formula	space group	method	volume per atom [Å³ per atom]
ordered SnTe0.5Se0.5	P21/c	r2SCAN+rVV10	30.0
AgScSe2	R-3m	r2SCAN+rVV10	21.7
Cu3AgLi2O6	C2/m	r2SCAN+U	10.1
LuBiB15C11N15H26Te3	P1	r2SCAN+rVV10	10.2
ordered Sn0.5Si0.5F3	R-3m	HSE06+D3	11.8
Ni3MnTi2Sb3	C2	r2SCAN meta-GGA	17.2
Cr2Zn2NaO10H3	C2/m	r2SCAN+rVV10	10.4
SnGe4Te5	Cm	r2SCAN+rVV10	28.1
RhNi6LiH10	Cmmm	r2SCAN meta-GGA	6.8
Li2Na4GeSbS2	P1	vdW-DF3-opt2	23.1
Ru3OsSi4	Im-3m	DFT (PBEsol)	12.4
WMgC2	R-3m	r2SCAN meta-GGA	10.8